hafnium tantalum nitride Hf3TaN4 (P-6m2, hexagonal) by MACE-MPA-0 (machine-learned potential) -> cell volume per atom 11 Å³ per atom
Rb2CaBr2I2 (I4/mmm, tetragonal) by rev-vdW-DF2 -> cell volume per atom 42 Å³ per atom
MgZnTe2 (P-4m2), 3 + 3 superlattice by rMS-RPBEl -> cell volume per atom 32 Å³ per atom
intermetallic NbMoW (Imma, orthorhombic) by DFT-PBEsol -> cell volume per atom 17 Å³ per atom